{"formula": "HfZr2PtTe8", "sg": "P3m1, #156", "case": "V_{Zr}⁰ (site 2 of 2), 36-atom cell", "xc": "optB88-vdW", "remark": "doubtful: the cell's symmetry or starting geometry may have kept it from a lower structure", "density of states within about 0.4 eV of the Fermi level [states/eV per atom]": 0.369}
{"formula": "Hf6InN", "sg": "R-3, #148", "case": "He_{i}⁰, 32-atom cell, from the pure elements", "xc": "optB86b-vdW", "remark": "doubtful: it includes the strain energy of another functional's geometry", "formation energy [eV]": 2.8}
{"formula": "CdZn3S3Te", "sg": "Imm2, #44", "xc": "DFT (PBEsol)", "volume [Å³ per atom]": 23}
{"formula": "RbMgRhCl6", "sg": "P312, #149", "xc": "TM", "remark": "doubtful: it includes the strain energy of another functional's geometry", "formation energy [eV per atom]": -1.5}
{"formula": "SrNi2Si2", "sg": "I4/mmm, #139", "case": "(1 0 1)-oriented surface, 11.2 Å film", "xc": "DFT-LDA", "density of states within about 0.2 eV of the Fermi level [states/eV per atom]": 0.634}
{"formula": "Ca2Al2O5", "sg": "Ima2, #46", "case": "Pd_{Ca}, 6.25% Pd", "xc": "MVS", "net spin moment of the cell [μB]": 2.044, "largest spin moment on one atom [μB]": 1.454}
{"formula": "NaLaNiWO6", "sg": "P21/m, #11", "xc": "BEEF-vdW", "largest spin moment on one atom [μB]": 1.566}
{"formula": "ZrNbAl4", "sg": "F-43m, #216", "case": "V_{Al}⁰, 24-atom cell, from the pure elements", "xc": "PET-MAD-S 1.6 (machine-learned potential)", "formation energy [eV]": 1.4}